| Formula | System | Theory | Mean in-plane Young's modulus of the sheet [N/m] |
|---|---|---|---|
| platinum sulfide PtS2 | 2D slab | DFT (PBE) | 81.59 |
| BN | sheet | PBE+D4 | 278.4 |